Computed values

With r²SCAN ΔSCF on r²SCAN+rVV10 geometries, we obtain for a surface O atom (bonded to H and 2 Hf; donating an H bond to O; level with the adsorbate-free surface's top heavy atom) beside reacted iPrOH (split into C3H7O (on Hf) and H (on O)) on bare, unpassivated (001) surface of the monoclinic polymorph of HfO$_2$ (coverage 0.95 per nm²) (remark: its lab check passed, but had no case like this; the surface is metastable, as it has a lower form; other products may be lower) an O 1s core-level binding energy (CLBE, from the surface's pre-adsorption vacuum level, aligned to one measured peak) of 537.29 eV, an E$_B$(O 1s) − E$_B$(substrate O 1s) of 1.25 eV, an O 1s BE shift from the substrate line (initial-state part only) of 0.35 eV and an O 1s final-state shift vs. the substrate line of 0.90 eV.
With r²SCAN ΔSCF on r²SCAN+rVV10 geometries, we obtain for a surface O atom (bonded to Si, and to Sb of the adsorbate; 0.4 Å below the adsorbate-free surface's top heavy atom) beside the adsorbed product of the step O-SbBr2* + H2O → O-SbBr(OH)* + HBr (earlier: SbBr3 binds at O-H and loses Br as HBr) on silanol-terminated SiO$_2$ (α-cristobalite, (101) face) with 4.9 single ≡Si–OH sites per nm² (coverage 0.61 per nm²) (remark: its lab check passed, but had no case like this; the product may have lower forms; less sure, as electrons probably drifted into a level that the hole pulls down) an O 1s core-level binding energy (CLBE, from the surface's pre-adsorption vacuum level, aligned to one measured peak) of 537.44 eV, an E$_B$(O 1s) − E$_B$(substrate O 1s) of -0.53 eV and an O 1s final-state shift vs. the substrate line of -0.66 eV.